Relaxed structures from a DFT study of the ligand transfer F* + Al(CH3)3 → CH3* + AlF(CH3)2, which hands CH3 to a top Hf atom (originally bonded to 6 F) on amorphous HfF4

They can include metastable forms and reference structures, such as a clean host or a free molecule. Learned potentials proposed many of the starting structures, and made any amorphous part.

A slab (AlC3F84H9Hf21), relaxed in r2SCAN+rVV10 with the first 41 atoms held:
118
Lattice="11.8 0 0 0 11.8 0 0 0 30" pbc="T T F"
F 5.717 9.584 6
F 1.492 7.548 6.907
F 9.397 2.659 7.144
F 1.214 11.111 7.293
F 5.964 4.958 7.647
F 2.848 3.16 7.697
F 9.274 11.02 7.718
F 5.382 11.571 7.737
F 3.58 6.214 7.822
F 3.494 8.928 7.803
Hf 5.394 9.531 7.841
F 5.854 7.575 8.051
F 11.416 1.073 8.326
F 5.754 2.096 8.572
F 0.294 3.442 8.555
F 7.288 9.639 8.612
F 8.407 6.707 8.658
Hf 2.073 7.484 8.687
Hf 10.201 2.698 8.822
F 10.072 4.825 8.817
F 11.653 7.276 8.796
F 3.118 0.094 8.944
F 1.584 5.478 9.087
Hf 5.205 5.897 9.073
Hf 1.021 11.507 9.11
F 1.482 9.423 9.271
Hf 2.189 3.504 9.42
Hf 8.826 10.73 9.517
Hf 5.036 0.693 9.615
F 9.318 0.978 9.594
F 9.474 8.8 9.646
Hf 9.971 6.732 9.745
F 4.931 10.3 9.732
F 11.016 10.793 9.744
F 8.427 3.249 9.844
F 3.878 7.447 9.807
F 1.375 1.622 9.867
F 7.02 11.754 9.894
F 3.743 4.77 10.005
F 3.712 2.307 10.123
F 6.196 4.356 10.172
F 6.182 6.872 10.609
F 1.608 7.33 10.827
F 10.858 2.777 10.865
F 10.901 5.34 11.017
F 1.73 11.234 11.106
F 6.043 1.957 11.163
F 11.041 7.786 11.218
F 1.315 3.77 11.3
F 8.684 6.683 11.354
F 7.391 8.975 11.419
F 4.177 0.193 11.493
Hf 7.365 3.433 11.574
F 9.014 11.055 11.585
F 8.426 1.684 12.019
F 11.302 0.357 12.073
F 9.177 4.105 12.266
F 6.921 5.23 12.446
Hf 7.036 7.376 12.43
F 2.213 9.224 12.419
Hf 11.386 3.975 12.492
Hf 0.734 7.74 12.619
F 0.734 5.683 12.762
F 11.469 9.523 12.824
Hf 2.86 11.102 12.779
F 4.581 9.985 12.894
F 2.382 1.306 13.045
Hf 9.7 0.49 13.092
F 5.163 6.914 13.099
F 10.594 2.34 13.424
F 4.011 4.51 13.39
F 2.576 6.996 13.376
F 6.758 2.956 13.504
F 10.835 7.175 13.618
F 1.219 3.376 13.743
F 4.638 1.456 13.786
F 6.659 8.861 13.851
F 8.329 7.072 13.954
F 9.415 10.464 14.014
F 1.25 11.001 14.028
F 6.551 11.518 13.963
F 10.757 4.724 14.259
Hf 3.118 2.787 14.355
F 8.396 1.24 14.586
F 0.928 8.495 14.629
Hf 3.899 6.229 14.705
F 10.937 0.249 14.757
F 3.56 10.982 14.779
Hf 11.343 10.017 14.889
Hf 5.408 10.064 14.913
F 4.281 8.332 15.037
Hf 6.415 1.622 15.052
Hf 9.79 6.331 15.32
F 2.859 4.558 15.418
F 8.502 4.927 15.362
F 4.915 3.001 15.494
F 10.134 8.538 15.534
F 5.53 5.906 15.591
F 2.479 1.814 15.812
F 11.779 6.259 16.032
F 5.495 0.094 16.052
F 2.63 6.8 16.212
F 6.301 9.444 16.451
F 0.148 10.387 16.628
F 7.124 2.18 16.686
H 1.081 3.741 17.292
Al 1.227 6.319 17.337
C 9.309 6.668 17.422
H 8.259 6.996 17.446
H 9.904 7.423 17.936
C 1.441 4.505 17.986
H 9.347 5.732 17.992
H 0.91 8.806 18.035
H 2.483 4.257 18.21
C 1.044 7.838 18.517
H 0.885 4.375 18.92
H 1.949 7.91 19.131
H 0.213 7.702 19.214

A slab (AlC3F84H9Hf21), relaxed in r2SCAN+rVV10 with the first 41 atoms held:
118
Lattice="11.8 0 0 0 11.8 0 0 0 30" pbc="T T F"
F 5.717 9.584 6
F 1.492 7.548 6.907
F 9.397 2.659 7.144
F 1.214 11.111 7.293
F 5.964 4.958 7.647
F 2.848 3.16 7.697
F 9.274 11.02 7.718
F 5.382 11.571 7.737
F 3.58 6.214 7.822
F 3.494 8.928 7.803
Hf 5.394 9.531 7.841
F 5.854 7.575 8.051
F 11.416 1.073 8.326
F 5.754 2.096 8.572
F 0.294 3.442 8.555
F 7.288 9.639 8.612
F 8.407 6.707 8.658
Hf 2.073 7.484 8.687
Hf 10.201 2.698 8.822
F 10.072 4.825 8.817
F 11.653 7.276 8.796
F 3.118 0.094 8.944
F 1.584 5.478 9.087
Hf 5.205 5.897 9.073
Hf 1.021 11.507 9.11
F 1.482 9.423 9.271
Hf 2.189 3.504 9.42
Hf 8.826 10.73 9.517
Hf 5.036 0.693 9.615
F 9.318 0.978 9.594
F 9.474 8.8 9.646
Hf 9.971 6.732 9.745
F 4.931 10.3 9.732
F 11.016 10.793 9.744
F 8.427 3.249 9.844
F 3.878 7.447 9.807
F 1.375 1.622 9.867
F 7.02 11.754 9.894
F 3.743 4.77 10.005
F 3.712 2.307 10.123
F 6.196 4.356 10.172
F 6.187 6.866 10.602
F 10.876 2.872 10.844
F 1.583 7.265 10.824
F 10.976 5.426 11.037
F 11.053 7.938 11.14
F 1.746 11.29 11.133
F 6.053 1.943 11.17
F 1.312 3.839 11.322
F 8.71 6.656 11.35
F 7.441 8.93 11.392
F 4.217 0.162 11.534
Hf 7.379 3.41 11.556
F 9.032 11.001 11.616
F 11.234 0.517 11.813
F 8.474 1.676 12.018
F 9.195 4.135 12.202
F 2.143 9.232 12.337
F 6.906 5.201 12.399
Hf 7.058 7.343 12.43
Hf 11.363 3.999 12.496
Hf 0.662 7.779 12.573
Hf 2.893 11.063 12.797
F 0.617 5.73 12.96
F 11.532 9.633 12.968
F 4.51 9.856 12.954
Hf 9.795 0.439 13.072
F 5.18 6.876 13.095
F 2.357 1.228 13.202
F 2.584 7.021 13.284
F 10.573 2.373 13.433
F 3.942 4.527 13.429
F 10.578 7.271 13.391
F 6.908 3.031 13.541
F 4.702 1.815 13.611
F 1.166 3.394 13.762
F 6.715 8.88 13.78
F 6.431 11.567 13.839
F 8.239 6.832 13.973
F 10.481 4.785 14.248
F 9.556 10.517 14.168
F 11.385 0.212 14.37
Hf 3.073 2.822 14.429
F 1.606 10.653 14.381
F 8.394 1.116 14.527
F 0.762 8.181 14.582
F 3.887 11.393 14.628
Hf 3.854 6.277 14.666
Hf 5.524 10.078 14.948
Hf 6.409 1.65 14.975
F 4.438 8.331 14.989
Hf 11.5 10.053 15.112
Hf 10.041 6.496 15.288
F 2.803 4.653 15.467
F 5.445 5.821 15.579
F 4.808 2.861 15.65
F 10.212 8.493 15.659
F 2.349 1.882 15.878
F 5.779 0.103 16.127
F 2.688 7.091 16.175
F 6.774 9.513 16.246
H 7.862 5.083 16.318
F 7.258 2.506 16.409
F 11.546 6.171 16.381
H 3.606 10.22 16.45
F 10.792 10.955 16.609
C 8.449 5.944 16.653
F 0.973 9.357 16.656
H 7.74 6.77 16.779
Al 2.253 8.37 17.414
H 4.737 9.11 17.367
C 3.774 9.625 17.36
H 8.866 5.698 17.636
H 3.8 10.357 18.17
H 1.806 6.377 18.933
C 1.557 7.441 18.957
H 0.467 7.508 18.999
H 1.942 7.844 19.897

A slab (CF83H3Hf21), relaxed in r2SCAN+rVV10 with the first 41 atoms held:
108
Lattice="11.8 0 0 0 11.8 0 0 0 30" pbc="T T F"
F 5.717 9.584 6
F 1.492 7.548 6.907
F 9.397 2.659 7.144
F 1.214 11.111 7.293
F 5.964 4.958 7.647
F 2.848 3.16 7.697
F 9.274 11.02 7.718
F 5.382 11.571 7.737
F 3.58 6.214 7.822
F 3.494 8.928 7.803
Hf 5.394 9.531 7.841
F 5.854 7.575 8.051
F 11.416 1.073 8.326
F 5.754 2.096 8.572
F 0.294 3.442 8.555
F 7.288 9.639 8.612
F 8.407 6.707 8.658
Hf 2.073 7.484 8.687
Hf 10.201 2.698 8.822
F 10.072 4.825 8.817
F 11.653 7.276 8.796
F 3.118 0.094 8.944
F 1.584 5.478 9.087
Hf 5.205 5.897 9.073
Hf 1.021 11.507 9.11
F 1.482 9.423 9.271
Hf 2.189 3.504 9.42
Hf 8.826 10.73 9.517
Hf 5.036 0.693 9.615
F 9.318 0.978 9.594
F 9.474 8.8 9.646
Hf 9.971 6.732 9.745
F 4.931 10.3 9.732
F 11.016 10.793 9.744
F 8.427 3.249 9.844
F 3.878 7.447 9.807
F 1.375 1.622 9.867
F 7.02 11.754 9.894
F 3.743 4.77 10.005
F 3.712 2.307 10.123
F 6.196 4.356 10.172
F 6.254 6.862 10.546
F 10.856 2.777 10.877
F 1.646 7.31 10.861
F 10.917 5.343 11.005
F 1.729 11.203 11.127
F 6.024 1.933 11.164
F 11.089 7.799 11.201
F 1.275 3.829 11.302
F 8.7 6.646 11.341
F 4.16 0.221 11.477
F 7.429 8.935 11.466
Hf 7.337 3.414 11.552
F 9.025 11.046 11.6
F 8.409 1.663 12.022
F 11.287 0.413 12.107
F 9.144 4.103 12.209
F 6.867 5.193 12.408
Hf 7.031 7.319 12.445
Hf 11.319 3.984 12.492
F 2.296 9.206 12.494
Hf 0.77 7.763 12.624
F 11.592 9.592 12.807
Hf 2.901 11.118 12.787
F 0.573 5.718 12.892
F 5.08 7.047 12.854
F 4.651 10.053 12.851
F 2.35 1.315 13.023
Hf 9.675 0.484 13.116
F 4.024 4.394 13.293
F 10.49 2.384 13.46
F 6.768 2.947 13.5
F 2.525 6.913 13.477
F 10.746 7.397 13.561
F 1.082 3.353 13.738
F 4.597 1.456 13.787
F 8.343 6.838 13.913
F 6.742 8.801 13.897
F 6.55 11.528 13.925
F 9.49 10.42 14.039
F 1.308 11.015 14.097
F 10.418 4.846 14.216
Hf 3.052 2.831 14.32
F 8.367 1.202 14.613
Hf 4.045 6.214 14.667
F 0.912 8.465 14.667
F 10.958 0.272 14.761
F 3.618 10.985 14.774
F 5.891 5.775 14.894
F 4.309 8.371 14.877
Hf 5.459 10.046 14.886
Hf 11.42 10.058 14.899
Hf 6.358 1.636 15.034
F 2.754 4.636 15.268
Hf 9.993 6.518 15.342
F 4.849 3.016 15.478
F 10.202 8.55 15.711
F 2.43 1.863 15.798
F 5.557 0.086 16.064
F 11.525 6.145 16.361
F 6.31 9.425 16.447
H 7.905 5.11 16.506
F 3.745 6.566 16.489
F 7.116 2.366 16.584
C 8.397 6.064 16.735
H 7.604 6.818 16.742
F 0.18 10.39 16.653
H 8.798 5.985 17.752
